rev-vdW-DF2 gives the reaction Ru(Me-amd)2(CO)2* → Ru(Me-amd)(CO)2* + Me-amd* on Ru(10-15) (Me-amd: N,N'-dimethylacetamidinate) (remark: this method missed its lab check) a forward activation barrier from the adsorbed reactant of 0.14 eV and a transition-state energy relative to the gas-phase reactant of -5.53 eV.